DFT results

Task: estimate the r²SCAN result for a (001)-oriented surface of NiBa2N2 [I4/mmm, No. 139] (12.6 Å thick film).
Answer: electron affinity χ 0.9 eV

Task: estimate the GGA-PBEsol result for a nanosheet of TiS2I2.
Answer: electron affinity χ 5.0 eV

Task: estimate the HSE result for the (100) surface of CdHg2SSe2 [Cmc21] (19.2 Å film).
Answer: electron affinity χ 4.9 eV

Task: estimate the HSE result for a slab model of the (100) surface of In2Sr2O5 (ca. 14 Å thick, in the ordered crystal's own setting, outermost Sr sites occupied by Ca).
Answer: electron affinity χ 2.6 eV

Q: What does GGA-PBEsol give for a (100)-oriented surface of CuLi5O4 [C2/m, No. 12] (6.7 Å thick film)?
A: The electron affinity χ is 4.7 eV.

Q: What does GGA-PBEsol give for a (100)-oriented surface of ZnNdAsO [P4/nmm, No. 129] (8.0 Å thick film)?
A: The electron affinity χ is 3.8 eV.

Q: What does mTASK give for the (010) surface of InGa2P2Sb [Imm2] (10.3 Å film)?
A: The electron affinity χ is 3.5 eV.

Task: estimate the HSE result for a (100)-oriented surface of PbCa4Te5 [I4/mmm, No. 139] (4.5 Å thick film).
Answer: electron affinity χ 2.8 eV

Q: What does HSE give for the (010) surface of CuPdBiSe3 [P212121] (11.9 Å film)?
A: The electron affinity χ is 4.6 eV.

Q: What does r²SCAN give for a (100)-oriented surface of ZnLiRbO2 [C2/m, No. 12] (14.3 Å thick film)?
A: The electron affinity χ is 0.8 eV.

Q: What does HISS+SOC give for a (010)-oriented surface of OII-HfO2 (4.9 Å thick film)?
A: The electron affinity χ is 2.2 eV.
In the lab, HfO2 (phase not stated) shows an electron affinity of 2.7 eV.

Q: What does PBEsol+D3(BJ) give for a (010)-oriented surface of ordered Hg0.6Zn0.4Se0.4Te0.6 [Cm, No. 8] (8.7 Å thick film)?
A: The electron affinity χ is 4.1 eV.

Q: What does HISS give for a (100)-oriented surface of CuScOS [P4/nmm, No. 129] (10.8 Å thick film) (remark: doubtful: the cells may differ in a second way, such as a distortion that only some of them made, so their differences needn't come from the stated change)?
A: The electron affinity χ is 2.0 eV.

Q: What does DFT-LDA give for a slab model of the (11-20) surface of InCdSbSe (ca. 9 Å thick, in the ordered crystal's own setting, outermost Sb sites occupied by As)?
A: The electron affinity χ is 4.3 eV.

Q: What does GGA-PBEsol give for a (0001) film of Ge3N4 (about 8 Å thick)?
A: The electron affinity χ is 5.2 eV.

Task: estimate the GGA-PBEsol result for a (010) film of BaZnP (about 12 Å thick (on the ordered crystal's own axes), with Hg for the outermost Zn).
Answer: electron affinity χ 3.2 eV

Q: What does r2SCAN+rVV10 give for a (10-10)-oriented surface of CrTl2NaCl6 [P-3m1, No. 164] (17.9 Å thick film)?
A: The electron affinity χ is 4.2 eV.

Task: estimate the HSE result for a (010)-oriented surface of CdS [Pmmn, No. 59] (6.4 Å thick film).
Answer: electron affinity χ 3.8 eV
In the lab, CdS (P63mc) shows an electron affinity of 4.5 eV (n-type).

Q: What does HSE give for a (11-20)-oriented surface of BiHgCsF6 [P312, No. 149] (9.4 Å thick film)?
A: The electron affinity χ is 2.9 eV.

Q: What does HSE give for a neutral missing Sn atom (VSn) in a sheet of TiSnO3 (30 atoms/cell) (remark: doubtful)?
A: The electron affinity χ is 3.1 eV.

Q: What does GGA-PBEsol give for a (110)-oriented surface of Ag2GeTe3 [Cmc2_1, No. 36] (13.2 Å thick film)?
A: The electron affinity χ is 4.4 eV.

Q: What does HSE give for a (110)-oriented surface of Ca2Ge3O8 [C2/m, No. 12] (10.3 Å thick film)?
A: The electron affinity χ is 2.9 eV.

Task: estimate the HSE06+D3 result for a nanosheet of PtSSe [Cm, No. 8] (2-layer slab) (remark: doubtful).
Answer: electron affinity χ 4.2 eV

Task: estimate the DFT-LDA result for a (100)-oriented surface of Cd5OS4 [I-4m2, No. 119] (4.1 Å thick film) (remark: doubtful: the cells may differ in a second way, such as a distortion that only some of them made, so their differences needn't come from the stated change).
Answer: electron affinity χ 4.5 eV

Q: What does r²SCAN give for a (010)-oriented surface of Na2HOBr [P2_1/m, No. 11] (3.7 Å thick film) (remark: doubtful: this method may have relaxed the cell to another structure than the given one)?
A: The electron affinity χ is 1.8 eV.

Task: estimate the GGA-PBEsol result for a slab model of the (001) surface of AgCsCl2 (~11 Å thick, outermost Ag replaced by Au).
Answer: electron affinity χ 3.7 eV

Task: estimate the N12 result for a (11-20)-oriented surface of ordered Hg0.4Zn0.6Se0.2Te0.8 [R3m, No. 160] (8.7 Å thick film).
Answer: electron affinity χ 3.8 eV

Q: What does vdW-DF2 give for neutral Zn on the Sn site (ZnSn) (site 2 of 4) in a sheet of ordered Mg0.5Zn0.5Sn2O3 (36 atoms/cell) (remark: doubtful)?
A: The electron affinity χ is 3.2 eV.

Q: What does HSE give for a (001)-oriented surface of TiK2Br4I2 [C2/m, No. 12] (18.7 Å thick film)?
A: The electron affinity χ is 4.3 eV.

Q: What does GGA-PBEsol give for a (100)-oriented surface of KHBr2 [I4/mcm, No. 140] (10.9 Å thick film)?
A: The electron affinity χ is 2.2 eV.

Task: estimate the WC result for a nanosheet of SrS2O6.
Answer: electron affinity χ 2.0 eV

Task: estimate the HSE result for the (100) surface of MgC2 [P42/mnm] (15.7 Å film).
Answer: electron affinity χ 3.9 eV